First-principles data

We ran RPBE//rev-vdW-DF2 on the reaction Ru(cymene)(tmm)* + O* → Ru(cymene)* + CH2C(CH2)CH2O* on Ru(0001) precovered with 5.0 O per nm² (1.59 nm² cell, cymene: p-cymene, tmm: trimethylenemethane) (remark: a lower minimum lies just before the saddle; DFT didn't follow the whole path) and found that its activation barrier with respect to the separately adsorbed reactants is 0.09 eV.
When gaseous Zn(CH2Ph)Cl (name: (benzyl)chlorozinc) is calculated with binary-encounter-Bethe (BEB) theory on G0W0 levels//ωB97X-D3(BJ) (remark: not checked against measurements), the electron kinetic energy at the ionisation cross-section peak (E<sub>peak</sub>) is 74 eV.
We ran PBEsol on C diffusion in the Σ9 symmetric tilt grain boundary of fcc Au with (221) boundary plane and [1-10] tilt axis (remark: the same calculation in r2SCAN missed its lab check) and found that its energy of substitutional C above the most favourable C configuration there is 0.33 eV and its energy of interstitial C above the most favourable C configuration there is 0.00 eV.
When a Sc<sub>Al</sub>-N<sub>i</sub> pair in AlN (aluminium nitride) (charge 0, spin 1/2, about Cs symmetry, nucleus: Al with 4 N at 1.81 to 1.87 Å, 1.81 Å from the atom with the most spin, mean of 2 alike) is calculated with DD-PBE0 on HSE06 geometries (remark: the isotropic part lacks core polarization), the ²⁷Al isotropic hyperfine coupling constant is 41.2 MHz and the axial part b of the aluminum-27 hyperfine interaction (A∥ = A<sub>iso</sub> + 2b) is 6.21 MHz.
When diffusion of the pair of substitutional S and a vacancy on Sc sites along the Σ5 (310)[001] symmetric tilt grain boundary in L12 Al3Sc is calculated with r2SCAN (remark: not checked against measurements), the segregation energy relative to the same defect in bulk Al<sub>3</sub>Sc (negative = favourable) is -1.81 eV.
When an Al<sub>Ga</sub>-In<sub>Ga</sub> pair in beta-gallium sesquioxide in C2/m (charge 0, on the Ga site with 6 O at 1.94 to 2.07 Å, atom: In with 6 O at 2.07 to 2.21 Å, part of the defect) is calculated with PBEsol ΔSCF on r²SCAN geometries (remark: such values missed their lab check, which had only other elements), the In 3d BE shift referenced to the indium-on-gallium defect with charge 0 is 0.03 eV.
We ran r²SCAN ΔSCF on r²SCAN+rVV10 geometries on a surface O atom (bonded to Si; 2.8 Å below the adsorbate-free surface's top heavy atom) beside adsorbed atomic F on α-cristobalite SiO2(101) with 4.9 single silanols per nm² (coverage 0.61 per nm²) (remark: its lab check passed, but had no case like this; at best metastable, as a reacted form is lower; a bond of the surface opens; less sure, as electrons probably drifted into a level that the hole pulls down; about the mean of a spin-split line) and found that its O 1s BE (vs. E<sub>vac</sub> of the adsorbate-free surface, one-point calibration to experiment) is 536.83 eV, its E<sub>B</sub>(O 1s) − E<sub>B</sub>(substrate O 1s) is -1.15 eV and its O 1s core-level shift from the substrate line (final-state part only) is -1.79 eV.
When Au<sub>Ga</sub> in GaAs (gallium monoarsenide) (charge 0, spin 1, about C3v symmetry, nucleus: As with 4 Ga at 2.45 to 2.47 Å, 6.19 Å from the atom with the most spin, mean of 6 alike) is calculated with HSE06 (remark: the ground state is unsure; sensitive to the k-mesh; rough, as it's sensitive to the k-mesh; the sign means little, as η is near 1), the ⁷⁵As NQCC is 10.6 MHz and the asymmetry parameter of the electric-field-gradient (EFG) tensor is 0.92.
We ran r2SCAN on an O atom (bonded to 4 In; 3.53 Å from the defect) at an O vacancy holding one H (charge +1; as H on metal; the missing O was bonded to 3 In; nearest metals In at 2.1 Å, In at 2.3 Å, In at 2.4 Å, Zn at 3.1 Å and In at 3.8 Å) in amorphous oxide of In and Zn in the atomic ratio 5:1 (remark: such values missed their lab check; a learned potential made the glass; the sign means little, as η is near 1) and found that its ¹⁷O C_Q is -1.29 MHz and its EFG tensor asymmetry is 0.99.
We ran DD-r²SCAN on a P<sub>Si</sub>-H<sub>i</sub> pair in zircon-type ZrSiO<sub>4</sub> (global-minimum configuration found for each charge state) (remark: not checked against measurements) and found that its charge-state transition level (0/2−) referenced to the VBM is 6.73 eV, its pressure derivative of the (0/-2) level position above the valence-band maximum is 24 meV/GPa and its pressure coefficient of E<sub>C</sub> − ε(0/-2) is 2 meV/GPa.
We ran HSE06 on Cr<sub>i</sub> in Aurivillius-phase strontium bismuth tantalum oxide in Cmc2<sub>1</sub> (remark: a lower state may be missing; less sure for a partly filled d or f shell; the host's gap is unsure; this method missed its lab check) and found that its charge-state transition level (5+/4+) referenced to the VBM is 1.36 eV, its charge-state transition level (5+/4+) under the CBM is 2.40 eV, its charge-state transition level (4+/3+) referenced to the VBM is 1.88 eV, its charge-state transition level (4+/3+) under the CBM is 1.88 eV, its charge-state transition level (3+/2+) referenced to the VBM is 2.61 eV and its charge-state transition level (3+/2+) under the CBM is 1.14 eV.
When H out-diffusion at the Pd(111) surface (most weakly bound atom of a 15.1 atoms/nm² H adlayer (9 per cell), the rest remaining adsorbed, from its most stable site at a depth of 2.15–4.3 Å to its most stable subsurface site within 2.15 Å of the surface) is calculated with rev-vdW-DF2 (remark: not checked against measurements), the overall classical barrier height (ZPE excluded) is 0.17 eV, the zero-point energy correction to the barrier is 0.11 eV and the preexponential factor A at 300 °C is 2.2e+12 s⁻¹.
When a Si dangling bond (backed by one Ge, one O and one Si) near the interface of HfO2/SiO2 on Si0.75Ge0.25(001) strained to Si (0.6 Å into the Si0.75Ge0.25 from interface 1, the upper (001) face of Si0.75Ge0.25 against SiO2, total charge 0, reaction: Si• + H2O → Si-OH + H) is calculated with r²SCAN+rVV10 (remark: one path at one site in one model; the released atom ends up bonded, not free; an end point may not be fully relaxed; not checked against measurements), the energy of the transition state with respect to the neutral dangling bond plus free H<sub>2</sub>O is 0.03 eV.
We ran transition-state theory with Eckart tunneling on r²SCAN-D4//ωB97X-D3(BJ) on gas-phase ligand exchange between NbF<sub>5</sub> and GeH<sub>4</sub> to form NbHF<sub>4</sub> and GeH<sub>3</sub>F (remark: not checked against measurements) and found that its log₁₀ of the second-order rate constant (cm³ molecule⁻¹ s⁻¹) in the infinite-pressure limit at 100 °C is -27.5, its log₁₀ of the second-order rate constant (cm³ molecule⁻¹ s⁻¹) in the infinite-pressure limit at 200 °C is -24.3, its log₁₀ of the second-order rate constant (cm³ molecule⁻¹ s⁻¹) in the infinite-pressure limit at 300 °C is -22.3 and its log₁₀ of the second-order rate constant (cm³ molecule⁻¹ s⁻¹) in the infinite-pressure limit at 400 °C is -20.8.
When a S<sub>Si</sub>-S<sub>Si</sub> pair in Si (elemental silicon) (charge +1, spin 1/2, about D3d symmetry, nucleus: Si with 4 Si at 2.35 to 2.36 Å, 3.86 Å from the atom with the most spin, mean of 6 alike) is calculated with r²SCAN on HSE06 geometries (remark: probably depends on the cell's size; sensitive to the k-mesh), the net unpaired spin inside the atomic Voronoi polyhedron is 0.006 electrons.
When a free-standing 1.28 nm thick (100) film of NiSi in Pnma (20 atomic layers, both faces Si-terminated and cut 0.87 Å above the next Ni layer, with 5.4 F atoms/nm² adsorbed in an ordered layer on the top face, 300 K, current along [010]) is calculated with RPBE on rescaled r²SCAN geometries (remark: not checked against measurements), the Sharvin conductance per width G<sub>Sh</sub>/W at a Fermi-level offset of -0.2 eV is 9.23 G₀/nm, the Sharvin conductance per width G<sub>Sh</sub>/W at a Fermi-level offset of -0.1 eV is 9.19 G₀/nm, the Sharvin conductance per width G<sub>Sh</sub>/W at a Fermi-level offset of +0.1 eV is 7.99 G₀/nm and the Sharvin conductance per width G<sub>Sh</sub>/W at a Fermi-level offset of +0.2 eV is 8.32 G₀/nm.